Formula	System	Method	Remark	EB(Si 2p3/2) (adsorbate-free surface E_vac = 0, calibrated to one experimental line) [eV]	EB(Si 2p3/2) − EB(substrate Si 2p3/2) [eV]	Initial-state term of ΔEB(Si 2p3/2) relative to the substrate line [eV]	Screening component of the substrate-referenced silicon 2p3/2 binding-energy shift [eV]
chlorine-passivated Si(111) surface with one Cl per outermost Si atom	Si atom (in SiH3; bonded to 3 H, and to Si of the surface) of reacted Si2H6 (split into SiH3 (on Si) and ClH3Si (with Cl from the slab, with no bond to the surface)), surface concentration Γ = 0.87 nm⁻²	r²SCAN ΔSCF on r²SCAN+rVV10 geometries	its lab check passed, but had no case like this; other products may be lower	105.17	0.11	-0.91	1.02